1. ZrO2: monoclinic ZrO2 with 2 Al and 1 O added, and 2 Zr removed, in charge state −1, structure 24ddd7: PBEsol energy from the start 0.47 eV
2. Ba2CaPd2 [P4/mbm]: r²SCAN density 5.55 g/cm³, cohesive energy 3.36 eV/atom, states at Fermi level 0.25 per eV per atom
3. α-thorium tetrachloride, H_i center: the study of a defect (r²SCAN+rVV10, against HSE06's band edges) defect's formation energy in mid-gap, under the growth that favours it 1.69 eV
4. tetragonal BaSc4Au4 [#129], (001) face: r²SCAN surface energy 0.3 J/m²